Calculated properties

DFT (r2SCAN) run on trigonal ZnMnTeO₆ (space group P3̄1c) finished: elongation of the equilibrium shape = 1, flatness of the equilibrium shape = 2.17, share of the equilibrium shape on its main form of face = 59 %, mean surface energy of the equilibrium shape = 0.94 J/m², formation energy of a 5 nm particle = -1.426 eV per atom, sphericity of the equilibrium shape = 0.84
DFT (r2SCAN) run on Ba2CuO2I (space group P21/m), (210) surface finished: surface energy = 0.35 J/m²
RPBE run on orthorhombic indium tungstate (In₂W₃O₁₂) (space group Pbcn), (100) slab finished: adsorption energy of whole H2 in RPBE = -0.06 eV
hybrid DFT (HSE06) run on triclinic K₂GeSe₃ (space group P1̄) finished: calculated least direct gap = 2.80 eV, calculated band gap with spin-orbit coupling = 2.67 eV
DFT (r2SCAN) run on Rh2Zn2B (space group Cmcm) finished: calculated band gap = 0.00 eV
DFT (r2SCAN) run on tetragonal AgCu₂₄Ti₃Mo₄Se₃₂ (space group I4̄2m) finished: formation energy = -0.46 eV per atom
RPBE run on (100) cubic palladium diselenide surface finished: adsorption energy of H by RPBE = 0.47 eV, adsorption energy of OH by RPBE = 1.46 eV, adsorption energy of H less that of OH by RPBE = -0.99 eV
r2SCAN+rVV10, against HSE06's band edges run on CdBeTe2 (space group Pna21), As on Te's site finished: defect's acceptor level, above the valence-band top = 0.44 eV, defect's deepest level, from the nearer band edge = 0.44 eV